ReCu2Cl6 [R-3] by r2SCAN+rVV10 => net moment 0.00 μB per atom